With PBEsol, we obtain for trigonal magnesium tantalum cadmium carbide (Mg6Ta2CdC) in P-3m1 a net spin moment of 0.00 Bohr magnetons per atom. Calculations on triclinic Sc(N3)Cl2 in P-1 with r2SCAN+rVV10 yield a net spin moment of 0.00 Bohr magnetons per atom. With r2SCAN+rVV10, we obtain for orthorhombic beryllium imide in Pmn2_1 a net spin moment of 0.00 Bohr magnetons per atom. With r²SCAN, we obtain for rhombohedral hafnium niobium nitride (Hf2NbN3) in R3m a net spin moment of 0.00 Bohr magnetons per atom. With r²SCAN, we obtain for cubic intermetallic Zr3Ga in Pm-3m a net spin moment of 0.00 Bohr magnetons per atom. With HSE06, we obtain for cubic radium lutetium tantalum oxide (Ra2LuTaO6) in Fm-3m a net spin moment of 0.00 Bohr magnetons per atom. Calculations on tetragonal neodymium ruthenium iridium boride (NdRu2Ir2B4) in P4_2 with r2SCAN+rVV10 (remark: 4f moments left out) yield a net spin moment of 0.00 Bohr magnetons per atom. With r2SCAN+rVV10, we obtain for tetragonal intermetallic Zr2Bi in I4/mmm a net spin moment of 0.00 Bohr magnetons per atom. With r²SCAN, we obtain for mullite-type PbAlO(BO3) a net spin moment of 0.00 Bohr magnetons per atom. Calculations on cubic tetrafluorogermane in I-43m with r²SCAN yield a net spin moment of 0.00 Bohr magnetons per atom. Calculations on orthorhombic intermetallic La2CoNiGa in Imm2 with r²SCAN yield a net spin moment of 0.29 Bohr magnetons per atom. With r²SCAN, we obtain for tetragonal molybdenum nickel aluminum boride (Mo4Ni3Al5B4) in I-4m2 a net spin moment of 0.00 Bohr magnetons per atom. Calculations on hexagonal manganese osmium arsenide (MnOsAs) in P-62m with r²SCAN yield a net spin moment of 1.35 Bohr magnetons per atom. Calculations on hexagonal intermetallic YPtIn in P-62m with r²SCAN yield a net spin moment of 0.00 Bohr magnetons per atom. With r²SCAN, we obtain for orthorhombic intermetallic PaRuSn in Pnma a net spin moment of 0.00 Bohr magnetons per atom. Calculations on trigonal intermetallic NaTl4 in P-3m1 with r²SCAN yield a net spin moment of 0.00 Bohr magnetons per atom.